[r2SCAN+rVV10] isolated Ti atom on free-standing monolayer 1H-MoS2 stretched biaxially by 2%, with two closest-spaced S vacancies on opposite faces, relaxed adsorption geometry: Q_B(Ti) = 1.16 e, Hirshfeld-partitioned spin magnetization on Ti = 0.00 Bohr magnetons, total magnetic moment = 0 Bohr magnetons, minimum Ti–Mo separation = 2.55 Å
[r2SCAN on r2SCAN+rVV10 geometries] TiN(100) (clean surface), surface Ti atom (bonded to 5 N, and to Br of the adsorbate; 0.1 Å below the adsorbate-free surface's top heavy atom; one of 4 alike) beside intact adsorbed HfBr4, θ = 0.86 nm⁻²: net Bader charge of the titanium atom in the ground state = 1.78 e, Bader charge of Ti with the core hole (hole charge included) = 1.41 e
[r2SCAN on r2SCAN+rVV10 geometries] bare C54-phase TiSi2(001), surface Ti atom (bonded to 8 Si, and to Cl of the adsorbate; level with the adsorbate-free surface's top heavy atom; one of 2 alike) beside reacted TiCl4 (split into Cl3Ti (on Si and Ti) and Cl (on Ti)), θ = 0.64 nm⁻² (remark: the thin slab distorts; the surface is metastable, as it has a lower form; other products may be lower): net Bader charge of the titanium atom in the ground state = 1.32 e, Bader charge of Ti with the core hole (hole charge included) = 0.92 e, initial-state Ti 2p3/2 CLS range over like atoms (max − min) = 0.07 eV
[r2SCAN on r2SCAN+rVV10 geometries] (0001) face of beta-Si3N4 bearing 6.0 NH2 and 6.0 NH species per square nanometre, Ti atom (bonded to 4 O, and to N of the surface) of intact adsorbed Ti(OiPr)4, θ = 0.67 nm⁻² (remark: less sure, as electrons probably drifted into a level that the hole pulls down): Bader charge of Ti with the core hole (hole charge included) = 2.03 e, increase in the adsorbate's Bader electron population with the core hole (an overestimate of the charge transfer) = 0.17
[r2SCAN on r2SCAN+rVV10 geometries] fluorinated anatase TiO2(001), with 4.7 terminal F per nm², surface Ti atom (bonded to 5 O; 1.6 Å below the surface's top heavy atom; one of 3 alike) (remark: the real surface's full reconstruction is left out): net Bader charge of the titanium atom in the ground state = 2.29 e, Bader charge of Ti with the core hole (hole charge included) = 2.10 e
[r2SCAN (VASP)] GaAs [F-43m], Ti_Ga at the (111) intrinsic stacking fault, in the q = +1 charge state: QTAIM charge of Ti in the site adjacent to the fault plane = 1.5 e, minimum Ti–As separation for the site nearest the fault plane = 2.476 Å, off-center displacement of Ti at the site closest to the fault plane = 0.02 Å, Bader charge of Ti far from the fault = 1.5 e, distance from Ti to its nearest As neighbor in the bulk-like region far from the fault = 2.478 Å, off-center displacement of Ti far from the fault = 0.01 Å
[DFT (r2SCAN)] Cu [Fm-3m], Ti migration by the vacancy mechanism, on Cu's site, paired with a vacancy of Cu: Bader charge on Ti at the saddle point = 1.42 e, m_Ti at the TS = 0.0 Bohr magnetons, saddle-point relaxation volume = 2.6 Å³, nearest titanium-copper distance at the transition state = 2.51 Å
[r2SCAN+rVV10] one Ti atom on free-standing monolayer 1T-TiS2 with two S vacancies, one in each face and as close as they can be, where it lands: Q_B(Ti) = 1.32 e, Hirshfeld-partitioned spin magnetization on Ti = 0.97 Bohr magnetons, total magnetic moment = 4 Bohr magnetons, minimum Ti–S separation = 2.32 Å, shortest Ti–Ti interatomic distance = 2.78 Å
[DFT (r2SCAN)] MIM structure with a monoclinic HfO2(010) dielectric and TiN(001) electrodes, Ti atom (bonded to 5 N at 2.05 to 2.15 Å and 1 O at 2.16 Å; bonded to the added O; in the electrode's outer plane) at interstitial O (2.1 Å into the monoclinic HfO2(010) from the electrode's outer plane) in a stack (remark: one small model of the interface; the stack has a lower, rebuilt form; includes a wider rearrangement of the stack; atoms move off their sites): ground-state net Bader charge on the titanium atom = 1.88 e
[r2SCAN+rVV10] single Ti atom on suspended single-layer GaS with one V_S in the top face, adatom binding site reached from the lower side: Q_B(Ti) = 1.33 e, Hirshfeld-partitioned spin magnetization on Ti = 1.82 Bohr magnetons, total magnetic moment = 2 Bohr magnetons, minimum Ti–S separation = 2.40 Å
[r2SCAN (VASP)] Ge [Fd-3m], Ti substituting for Ge at the (111) coherent twin boundary, in the q = 0 charge state: QTAIM charge of Ti in the site adjacent to the fault plane = 1.3 e, minimum Ti–Ge separation for the site nearest the fault plane = 2.510 Å, off-center displacement of Ti at the site closest to the fault plane = 0.03 Å, Bader charge of Ti far from the fault = 1.3 e, distance from Ti to its nearest Ge neighbor in the bulk-like region far from the fault = 2.522 Å, off-center displacement of Ti far from the fault = 0.00 Å
[DFT (r2SCAN)] TaN [P-6m2], Ti diffusion via vacancies, substitutional on the Ta site, paired with V_Ta: Bader charge on Ti at the saddle point = 1.53 e, m_Ti at the TS = 0.49 Bohr magnetons, saddle-point relaxation volume = -3.1 Å³, nearest titanium-nitrogen distance at the transition state = 2.21 Å, nearest titanium-tantalum distance at the transition state = 2.83 Å
[DFT (r2SCAN)] Ti on W's site in amorphous W2N, mean over sites (remark: a learned potential made the glass): Q_B(Ti) = 1.29 e, atomic volume of Ti from Bader analysis = 9.8 Å³, local moment on the Ti atom = 0.0 Bohr magnetons, nearest-neighbour distance from Ti = 2.35 Å
[r2SCAN (VASP)] InP [F-43m], Ti_In at the (111) intrinsic stacking fault, in the q = +1 charge state: QTAIM charge of Ti in the site adjacent to the fault plane = 1.6 e, minimum Ti–P separation for the site nearest the fault plane = 2.412 Å, off-center displacement of Ti at the site closest to the fault plane = 0.01 Å, Bader charge of Ti far from the fault = 1.6 e, distance from Ti to its nearest P neighbor in the bulk-like region far from the fault = 2.418 Å, off-center displacement of Ti far from the fault = 0.00 Å
[r2SCAN on r2SCAN+rVV10 geometries] bare amorphous InGaZnO4, Ti atom (bonded to 4 N, and to O of the surface) of intact adsorbed Ti(NMe2)4, coverage 0.86 per nm² (remark: one small patch, and a learned potential made the glass; at best metastable, as a reacted form is lower): net Bader charge of the titanium atom in the ground state = 2.08 e, Bader charge of Ti with the core hole (hole charge included) = 1.80 e, increase in the adsorbate's Bader electron population with the core hole (an overestimate of the charge transfer) = 0.29
[DFT (r2SCAN)] Ta [Im-3m], Ti substituting for Ta at the (112) coherent twin boundary, after a lateral shift from the ideal structure: QTAIM charge of Ti in the site adjacent to the fault plane = 1.05 e, shortest interatomic distance from Ti at the site adjacent to the fault plane (closest site) = 2.801 Å, Bader charge of Ti far from the fault = 1.05 e, Ti nearest-neighbour distance far from the fault plane = 2.868 Å, relaxation volume far from the fault = -1.0 Å³